Computed values

We ran PBEsol on BaMgZn2Ga2 [P-3m1] and found that its lowest ω_opt(Γ) (< 0 if imaginary) is 62.68 cm⁻¹.